Computed values

A Zn atom (neighbours O at 1.91, 1.96, 1.99 and 2.02 Å; nearest metal Zn at 3.07 Å; 2.67 Å from the defect) at interstitial H (charge +1; as a hydroxyl; nearest metals Zn at 2.5 Å, Zn at 2.7 Å, Zn at 2.8 Å, In at 2.9 Å and Ga at 3.6 Å) in amorphous In-Ga-Zn oxide (In:Ga:Zn = 4:2:3) was studied in LAK ΔSCF on r²SCAN geometries (remark: not checked against measurements; a learned potential made the glass; without the cell's charged background, about 0.2 eV higher per unit of positive charge), where its core-level Zn 2p binding-energy shift (relative to its element's mean in the defect-free film) equals 0.41 eV. Within LAK ΔSCF on r²SCAN geometries, a Zn atom (with a share of the trapped electrons; neighbours O at 1.88, 1.99 and 2.09 Å; nearest metal Zn at 2.49 Å; 1.83 Å from the defect) at an O vacancy (charge 0; the missing O was bonded to 1 Ga and 3 Zn; nearest metals Zn at 1.3 Å, Zn at 1.6 Å, Zn at 1.8 Å, Ga at 2.3 Å and Zn at 3.3 Å) in amorphous Ga-Zn-O with Ga:Zn = 1:5 (remark: not checked against measurements; a learned potential made the glass) is found to have a core-level Zn 2p binding-energy shift (relative to its element's mean in the defect-free film) of -0.28 eV. A Zn atom (neighbours O at 1.88, 1.93, 1.95 and 2.12 Å; nearest metal Zn at 2.90 Å) in amorphous phase of In-Ga-Zn-O with 2:2:1 cation stoichiometry (sample 2, generated by quenching, no defect introduced) was studied in LAK ΔSCF on r²SCAN geometries (remark: not checked against measurements; a learned potential made the glass), where its core-level Zn 2p binding-energy shift (relative to its element's mean in the defect-free film) equals -0.28 eV. Within r²SCAN ΔSCF, a Zn atom (with a share of the trapped electrons; neighbours O at 1.98, 1.98 and 1.99 Å; nearest metal In at 2.61 Å; 4.49 Å from the defect) at an O vacancy holding one H (charge -1; as H on metal; the missing O was bonded to 1 In, 1 Ga and 1 Zn; nearest metals Ga at 1.6 Å, In at 2.2 Å, Zn at 2.9 Å, In at 3.3 Å and In at 3.5 Å) in amorphous phase of In-Ga-Zn-O with 5:1:6 cation stoichiometry (remark: not checked against measurements; a learned potential made the glass; it may ionize in a larger cell; metals trap two of the electrons, and in HSE06 such forms are almost never as stable as charge +1; without the cell's charged background, about 0.2 eV higher per unit of positive charge) is found to have a core-level Zn 2p binding-energy shift (relative to its element's mean in the defect-free film) of -0.50 eV. Within HSE06 ΔSCF on r²SCAN geometries, the (Sn_Zn–V_O) defect complex in wurtzite zinc(II) oxide (space group P6₃mc) (charge +2, atom: Zn with 3 O at 1.90 to 1.92 Å, 2.2 Å from the defect) (remark: such values missed their lab check, which had only other elements) is found to have a core-level Zn 2p binding-energy shift (relative to the perfect crystal) of 1.50 eV. Within LAK ΔSCF on r²SCAN geometries, a Zn atom (neighbours O at 1.91, 1.94, 1.98 and 2.08 Å; nearest metal Ga at 2.88 Å) in amorphous In-Ga-Zn oxide (In:Ga:Zn = 3:1:2) (defect-free, quenched sample 6) (remark: not checked against measurements; a learned potential made the glass) is found to have a core-level Zn 2p binding-energy shift (relative to its element's mean in the defect-free film) of -0.29 eV. A Zn atom (neighbours O at 1.94, 1.94, 2.00 and 2.14 Å; nearest metal Zn at 2.90 Å; 3.81 Å from the defect) at interstitial H (charge +1; as a hydroxyl; nearest metals Zn at 2.3 Å, Zn at 2.4 Å, Zn at 2.4 Å, Zn at 2.6 Å and Zn at 2.6 Å) in amorphous In-Zn-O with In:Zn = 1:3 was studied in r²SCAN ΔSCF (remark: not checked against measurements; a learned potential made the glass; without the cell's charged background, about 0.2 eV higher per unit of positive charge), where its core-level Zn 2p binding-energy shift (relative to its element's mean in the defect-free film) equals 0.33 eV. Within HSE06 ΔSCF on r²SCAN geometries, the (O_N–Zn_Ga) defect complex in wurtzite gallium(III) nitride (charge 0, atom: Zn with 3 N at 1.98 Å and 1 O at 2.19 Å, part of the defect) (remark: such values missed their lab check, which had only other elements) is found to have a core-level Zn 2p binding-energy shift (relative to Zn on Ga's site at charge -1) of 0.93 eV. Within HSE06 ΔSCF on r²SCAN geometries, a metal with a share of the trapped electrons at interstitial H (charge -1; with two electrons trapped on metals) in amorphous phase of In-Ga-Zn-O with 1:2:1 cation stoichiometry (remark: not checked against measurements; a learned potential made the glass; without the cell's charged background, about 0.2 eV higher per unit of positive charge; some sites may ionize in a larger cell; some sites include a lasting rearrangement of the glass; most sites are probably less stable than at charge +1) is found to have a core-level Zn 2p binding-energy shift (relative to its element's mean in the defect-free film, mean over 4 sites where that is Zn) of -0.35 eV, a core-level Zn 2p binding-energy shift (relative to its element's mean in the defect-free film, lowest of 4 sites where that is Zn) of -0.72 eV and a core-level Zn 2p binding-energy shift (relative to its element's mean in the defect-free film, highest of 4 sites where that is Zn) of 0.11 eV. Within r²SCAN ΔSCF, a Zn atom (neighbours O at 1.90, 2.03 and 2.03 Å; H at 1.68 Å; nearest metal In at 2.84 Å; 1.68 Å from the defect) at interstitial H (charge -1; as H on metal; nearest metals Zn at 1.7 Å, In at 2.0 Å, Zn at 2.5 Å, Ga at 3.1 Å and Zn at 3.1 Å) in amorphous phase of In-Ga-Zn-O with 1:1:2 cation stoichiometry (remark: not checked against measurements; a learned potential made the glass; usually not the lowest form at this charge; without the cell's charged background, about 0.2 eV higher per unit of positive charge) is found to have a core-level Zn 2p binding-energy shift (relative to its element's mean in the defect-free film) of -0.13 eV. A Zn atom (neighbours O at 1.97, 2.11, 2.21 and 2.41 Å; H at 1.62 Å; nearest metal Zn at 2.70 Å; 1.62 Å from the defect) at interstitial H (charge -1; as H on metal; nearest metals Zn at 1.6 Å, In at 2.1 Å, Zn at 2.6 Å, Zn at 3.2 Å and Zn at 3.2 Å) in amorphous In-Zn-O with In:Zn = 1:5 was studied in HSE06 ΔSCF on r²SCAN geometries (remark: not checked against measurements; a learned potential made the glass; usually not the lowest form at this charge; without the cell's charged background, about 0.2 eV higher per unit of positive charge), where its core-level Zn 2p binding-energy shift (relative to its element's mean in the defect-free film) equals 0.64 eV. Within HSE06 ΔSCF on r²SCAN geometries, a Zn atom (with a share of the trapped electrons; neighbours O at 1.90 and 1.94 Å; nearest metal Ga at 2.57 Å; 1.44 Å from the defect) at an O vacancy (charge 0; the missing O was bonded to 1 In, 1 Ga and 1 Zn; nearest metals Zn at 1.4 Å, Ga at 1.7 Å, In at 1.9 Å, Zn at 2.8 Å and Zn at 3.4 Å) in low-density non-crystalline InGaZnO₄ (mass density 5.53 g/cm³) (remark: not checked against measurements; a learned potential made the glass) is found to have a core-level Zn 2p binding-energy shift (relative to its element's mean in the defect-free film) of 0.33 eV. A Zn atom (with a share of the trapped electrons; neighbours O at 1.96, 2.01 and 2.21 Å; nearest metal Ga at 2.38 Å; 1.82 Å from the defect) at an O vacancy holding one H (charge -1; as H on metal; the missing O was bonded to 2 Ga and 2 Zn; nearest metals Ga at 1.3 Å, Zn at 1.8 Å, Zn at 2.1 Å, Zn at 3.2 Å and Zn at 3.4 Å) in amorphous Ga-Zn oxide (Ga:Zn = 1:1) was studied in HSE06 ΔSCF on r²SCAN geometries (remark: not checked against measurements; a learned potential made the glass; metals trap two of the electrons, and in HSE06 such forms are almost never as stable as charge +1; without the cell's charged background, about 0.2 eV higher per unit of positive charge), where its core-level Zn 2p binding-energy shift (relative to its element's mean in the defect-free film) equals -0.55 eV. Within LAK ΔSCF on r²SCAN geometries, a Zn atom (neighbours O at 1.92, 1.94, 2.03 and 2.08 Å; nearest metal Ga at 3.07 Å) in amorphous Ga-Zn-O with Ga:Zn = 5:1 (sample 2, generated by quenching, no defect introduced) (remark: not checked against measurements; a learned potential made the glass) is found to have a core-level Zn 2p binding-energy shift (relative to its element's mean in the defect-free film) of -0.13 eV. Within HSE06 ΔSCF, a Zn atom (bonded to 3 O at 1.88 to 2.21 Å and 1 N at 1.98 Å; bonded to the added N; 0.2 Å into the amorphous In3GaZn2O8 from the interface) at an O vacancy with added NH (charge 0; 1.1 Å into the amorphous In3GaZn2O8 from the interface) in a stack of amorphous Al₂O₃ on an amorphous In₃GaZn₂O₈ substrate (remark: atoms' shifts narrowly missed their lab check; one small model of the interface) is found to have a core-level Zn 2p binding-energy shift (relative to the same atom without the defect) of -0.33 eV. Within r²SCAN ΔSCF, a Zn atom (with a share of the trapped electrons; neighbours O at 1.82, 1.87 and 1.90 Å; nearest metal Zn at 2.89 Å; 3.33 Å from the defect) at an O vacancy (charge 0; the missing O was bonded to 3 In and 1 Zn; nearest metals Zn at 1.8 Å, In at 2.0 Å, In at 2.5 Å, In at 2.7 Å and Zn at 2.8 Å) in amorphous In-Zn oxide (In:Zn = 1:1) (remark: not checked against measurements; a learned potential made the glass) is found to have a core-level Zn 2p binding-energy shift (relative to its element's mean in the defect-free film) of 0.36 eV. A Zn atom (with a share of the trapped electrons; neighbours O at 1.97, 2.02 and 2.19 Å; nearest metal Ga at 2.55 Å; 1.58 Å from the defect) at an O vacancy (charge 0; the missing O was bonded to 1 In, 1 Ga and 1 Zn; nearest metals Ga at 1.5 Å, Zn at 1.6 Å, In at 2.2 Å, Zn at 3.3 Å and Zn at 3.4 Å) in amorphous phase of In-Ga-Zn-O with 2:1:2 cation stoichiometry was studied in HSE06 ΔSCF on r²SCAN geometries (remark: not checked against measurements; a learned potential made the glass), where its core-level Zn 2p binding-energy shift (relative to its element's mean in the defect-free film) equals 0.23 eV. Within HSE06 ΔSCF on r²SCAN geometries, a Zn atom (neighbours O at 2.01, 2.03, 2.12 and 2.25 Å; H at 1.71 Å; nearest metal Zn at 2.88 Å; 1.71 Å from the defect) at an O vacancy holding two H (charge 0; as two H on metals; the missing O was bonded to 2 In and 2 Zn; nearest metals In at 2.1 Å, Zn at 2.2 Å, Zn at 2.3 Å, In at 2.3 Å and Zn at 3.3 Å) in amorphous In-Zn-O with In:Zn = 2:1 (remark: not checked against measurements; a learned potential made the glass) is found to have a core-level Zn 2p binding-energy shift (relative to its element's mean in the defect-free film) of 0.03 eV. Within PBEsol ΔSCF on HSE06 geometries, a Zn atom (bonded to 5 O at 1.96 to 2.17 Å; 4.5 Å into the amorphous InGaZnO4 from the interface) in a stack of amorphous HfO₂ on an amorphous InGaZnO₄ substrate (remark: atoms' shifts narrowly missed their lab check; one small model of the interface) is found to have a core-level Zn 2p binding-energy shift (relative to the mean line inside the amorphous InGaZnO4) of -0.45 eV, an initial-state part of the Zn 2p shift (relative to the mean line inside the amorphous InGaZnO4) of -0.48 eV and a final-state (screening) part of the Zn 2p shift (relative to the mean line inside the amorphous InGaZnO4) of 0.03 eV. A Zn atom (with a share of the trapped electrons; neighbours O at 1.91 and 1.93 Å; nearest metal In at 2.57 Å; 4.62 Å from the defect) at interstitial H (charge -1; as a hydroxyl; nearest metals In at 2.6 Å, Ga at 2.6 Å, Ga at 2.8 Å, In at 2.8 Å and In at 3.1 Å) in amorphous In-Ga-Zn oxide (In:Ga:Zn = 10:1:1) was studied in HSE06 ΔSCF on r²SCAN geometries (remark: not checked against measurements; a learned potential made the glass; it may ionize in a larger cell; metals trap two of the electrons, and in HSE06 such forms are almost never as stable as charge +1; includes a lasting rearrangement of the glass; without the cell's charged background, about 0.2 eV higher per unit of positive charge), where its core-level Zn 2p binding-energy shift (relative to its element's mean in the defect-free film) equals 0.57 eV. A Zn atom (bonded to 5 O at 1.97 to 2.30 Å; 6.1 Å into the amorphous InGaZn4O7 from the interface) in a stack of amorphous HfO₂ on an amorphous InGaZn₄O₇ substrate was studied in r²SCAN ΔSCF on HSE06 geometries (remark: atoms' shifts narrowly missed their lab check; one small model of the interface), where its core-level Zn 2p binding-energy shift (relative to the mean line inside the amorphous InGaZn4O7) equals -0.45 eV. A Zn atom (bonded to 4 O at 1.88 to 2.13 Å; 0.3 Å into the amorphous InGaZn4O7 from the interface) in a stack of amorphous Al₂O₃ on an amorphous InGaZn₄O₇ substrate was studied in PBEsol ΔSCF on HSE06 geometries (remark: atoms' shifts narrowly missed their lab check; one small model of the interface), where its core-level Zn 2p binding-energy shift (relative to the mean line inside the amorphous InGaZn4O7) equals 0.16 eV, its initial-state part of the Zn 2p shift (relative to the mean line inside the amorphous InGaZn4O7) equals 0.09 eV and its final-state (screening) part of the Zn 2p shift (relative to the mean line inside the amorphous InGaZn4O7) equals 0.07 eV. Within LAK ΔSCF on r²SCAN geometries, the metal atom (of those within 4 Å) whose 1s level changes most at interstitial H (charge +1) in amorphous phase of In-Ga-Zn-O with 1:3:6 cation stoichiometry (remark: not checked against measurements; a learned potential made the glass; without the cell's charged background, about 0.2 eV higher per unit of positive charge; some sites aren't minima in HSE06; some sites include a lasting rearrangement of the glass) is found to have a core-level Zn 2p binding-energy shift (relative to its element's mean in the defect-free film, mean over 10 sites where that is Zn) of 0.33 eV, a core-level Zn 2p binding-energy shift (relative to its element's mean in the defect-free film, lowest of 10 sites where that is Zn) of -0.25 eV, a core-level Zn 2p binding-energy shift (relative to its element's mean in the defect-free film, highest of 10 sites where that is Zn) of 1.15 eV, a core-level Zn 2p binding-energy shift (relative to its element's mean in the defect-free film, mean over the 3 sites where it's bonded to 3 O) of 0.67 eV and a core-level Zn 2p binding-energy shift (relative to its element's mean in the defect-free film, mean over the 5 sites where it's bonded to 4 O) of 0.34 eV. A Zn atom (neighbours O at 1.87, 2.02 and 2.31 Å; H at 1.60 Å; nearest metal Zn at 2.88 Å; 1.6 Å from the defect) at an O vacancy holding one H (charge +1; as H on metal; the missing O was bonded to 3 In and 1 Zn; nearest metals Zn at 1.8 Å, In at 2.2 Å, In at 2.3 Å, In at 2.5 Å and In at 3.6 Å) in amorphous phase of In-Ga-Zn-O with 5:1:3 cation stoichiometry was studied in r²SCAN ΔSCF (remark: not checked against measurements; a learned potential made the glass; without the cell's charged background, about 0.2 eV higher per unit of positive charge), where its core-level Zn 2p binding-energy shift (relative to its element's mean in the defect-free film) equals 0.83 eV.